## Rh(acac)3* → Rh(acac)2* + acac* on O-precovered Rh(111) (5.1 O/nm²), 1.57 nm² cell, acac: acetylacetonate
r²SCAN+rVV10//rev-vdW-DF2 results
remark: the same calculation in rev-vdW-DF2 missed its lab check on clean surfaces' barriers; the energy of spin polarization is rev-vdW-DF2's; DFT didn't follow the whole path; the slab's lower magnetic state isn't used
activation energy (Ea) relative to the adsorbed reactant state: 1.46 eV

## N2_ad → 2 N_ad on Ru(0001) with a preadsorbed F layer of 11.8 atoms nm⁻², supercell area of 1.02 nm²
r²SCAN+rVV10//rev-vdW-DF2 results
remark: the same calculation in rev-vdW-DF2 missed its lab check on clean surfaces' barriers
activation energy (Ea) relative to the adsorbed reactant state: 3.28 eV
reverse reaction barrier with respect to separately adsorbed products: 3.05 eV
ETS − E(gas-phase reactant): 2.92 eV
TS energy shift, covered minus clean surface, gas-referenced: 2.31 eV

## dissociation of adsorbed MoHBr3 into adsorbed MoBr3 and H on Mo(110)
optB88-vdW//rev-vdW-DF2 results
remark: the same calculation in rev-vdW-DF2 missed its lab check; the path may rise further; only an estimate, as no saddle converged; a reactant or product has no intact minimum; further bonds break past the saddle
activation energy (Ea) relative to the adsorbed reactant state: 0.16 eV